DFT results

Crystal  Symmetry  Case  Theory  Calculated E_gap [eV]
gallium(II) oxide (GaO)  Imm2  (110) face, thickness t = 11.5 Å  DFT-HSE06  0.00
In2Al2NPAs2  Pmm2  -  DFT-r2SCAN  0.00
NiV2O6  Amm2  -  DFT-r2SCAN  1.26
WZrS3Se  Pm  -  DFT-HSE06  0.00